Computed values

rVV10 run on V3Te2 in I4/mmm, tetragonal finished: lowest Γ-point phonon frequency excluding acoustic modes (imaginary reported as negative) = 46.09 cm-1
SevenNet-l3i5 (machine-learned potential) run on NbCr2C2 in R-3m, rhombohedral, +1.5% [1-100] uniaxial strain finished: energy relative to the unstrained structure = 1.511 meV/atom, stress along the uniaxial loading direction (positive for tension) = 3.059 GPa
SevenNet-l3i5 (machine-learned potential) run on Rb2AcYS4 in P2/m, monoclinic finished: ΔEf = -1.85 eV/atom
r²SCAN run on Cd8S3SeTe4 in P3m1, trigonal finished: lowest Γ-point phonon frequency excluding acoustic modes (imaginary reported as negative) = 15.76 cm-1, direction-averaged lattice contribution to the thermal conductivity at 300 K = 3.482 W/(m K), κ_lat ⊥ c at 300 K = 3.693 W/(m K), c-axis lattice thermal conductivity at 300 K = 3.061 W/(m K), mean κ_lat of the monoisotopic crystal at T = 300 K = 3.524 W/(m K)
GGA-PBEsol run on MoRu2Cu in I4/mmm, tetragonal (remark: without LO-TO splitting) finished: top zone-centre optical mode = 228 cm-1
DFT-LDA run on BaPtZn3 in I4mm, tetragonal finished: ΔEf = -0.41 eV/atom
r²SCAN+D3(BJ) run on NbMoSi4 in C2/m, at 4.5 GPa finished: N(E) within ~0.2 eV of EF = 0.256 states/eV per atom
DFT-LDA run on ordered CdS0.5Te0.5 in R-3m, rhombohedral, pressure: 2 GPa (remark: without LO-TO splitting) finished: top zone-centre optical mode = 204 cm-1
r²SCAN run on Nb2PdSi2 in Immm, orthorhombic (remark: without LO-TO splitting) finished: top zone-centre optical mode = 488 cm-1
HSE run on Mn3Zn2Al in Cmmm, orthorhombic finished: ΔEf = -0.08 eV/atom
GGA-PBEsol run on CuIn2AsSe2 in I-4m2, tetragonal, -1.5% biaxial strain parallel to (001) finished: lowest Γ-point phonon frequency excluding acoustic modes (imaginary reported as negative) = 44.89 cm-1
r²SCAN run on Re5Ga in Cmmm, orthorhombic, -1.5% biaxial strain parallel to (100) finished: V/N = 14.5 Å3/atom